crystal; symmetry; system; theory; remark; resonance frequency for phonon scattering [THz]
Si-I; -; Au interstitial defect, defect charge of +1; HSE06 (partly with r2SCAN force constants) + T-matrix; "not checked against measurements; from a small supercell, whose images affect the defect strongly; rough, as an atom is too loosely held to be harmonic"; 0.66
4H-SiC; P63mc; Be on C's site, 4H polytype, quasi-cubic (k) C site, charge +4, Be relaxed off the site, like an interstitial beside a vacancy; r2SCAN + T-matrix; "not checked against measurements; the defect's scattering is probably a little low; a weak resonance can come from the cell's size"; 4.6
zinc blende GaAs; F-43m, #216; substitutional Y impurity at the Ga site, zero net charge; PBEsol (partly with r2SCAN force constants) + T-matrix; "not checked against measurements; from a small supercell, whose images affect the defect strongly"; 1.3
2H-AlN; -; aluminum vacancies, defect charge of -3; PBEsol (partly with r2SCAN force constants) + T-matrix; "not checked against measurements; the defect's scattering is probably a little low; a weak resonance can come from the cell's size; a lower structure may have been missed; this charge state may not be the stable one; rough, as a distortion around the defect is nearly unstable"; 2.7